{"compound": "organosilicate glass (SiCOH) with two methyl groups to three Si (modelled as Si27C18O45H54)", "system": "reaction Si-O + H2O → Si-OH + H-O of one molecule with one Si-O bond, at one 1.62 Å bond picked as typical, with the attacked Si bonded to 3 O and 1 C, and the leaving O to 2 Si at an angle of 150° to the bond", "method": "transition-state theory on r2SCAN+rVV10", "remark": "not checked against measurements; the glass is a bond-switching model; rough, as the saddle's unstable mode wasn't resolved; no tunnelling or back reaction", "log10 of the pre-exponential factor in s⁻¹ at 900 °C, including the zero-point contribution": 12.0}
{"compound": "borophosphosilicate glass with three B and two P to 14 Si (modelled as Si28B6P4O75)", "system": "reaction P=O + H2O → P(OH)-OH of one molecule with one P=O bond, at one 1.45 Å bond picked for a low transition state, with the attacked P bonded to 4 O, and the double bond's O to 1 P", "method": "transition-state theory on r2SCAN+rVV10", "remark": "not checked against measurements; the glass is a bond-switching model; other bonds change too; the highest of 2 saddles; includes the molecule's move from another atom, where it may react more easily; rough, as the saddle's unstable mode wasn't resolved; a higher saddle may lie on the way; no tunnelling or back reaction", "log10 of the pre-exponential factor in s⁻¹ at 25 °C, including the zero-point contribution": 12.6, "common logarithm of the rate constant in s⁻¹ at T = 400 °C, given a molecule neighboring the bond": 7.8, "log10 of the pre-exponential factor in s⁻¹ at 400 °C, including the zero-point contribution": 12.7, "common logarithm of the rate constant in s⁻¹ at T = 900 °C, given a molecule neighboring the bond": 10.0, "log10 of the pre-exponential factor in s⁻¹ at 900 °C, including the zero-point contribution": 12.8}